Calculated properties

F-terminated amorphous HfO₂ (6.7 F nm⁻²), surface Hf atom (bonded to 7 O, and to F of the adsorbate; 3.7 Å below the adsorbate-free surface's top heavy atom) beside intact adsorbed ClF3, coverage 0.84 per nm² by HSE06 ΔSCF on r2SCAN+rVV10 geometries (remark: its lab check passed, but had no case like this; one small patch, and a learned potential made the glass; the surface is metastable, as it has a lower form; partly dissociated, with a bond stretched by over 18%; its calibration, in a metal, may not carry over; at best metastable, as a reacted form is lower; less sure for a transition metal in a compound) → EB(Hf 4f7/2) (adsorbate-free surface E_vac = 0, calibrated to one experimental line) 22.50 eV